HISS gives CuAl3 in C2/c a DOS near EF (about ±0.2 eV) of 0.285 states/eV per atom. SCAN+rVV10 predicts that MoSi₂C₃ in No. 44 has a DOS near EF (about ±0.2 eV) of 0.336 states/eV per atom.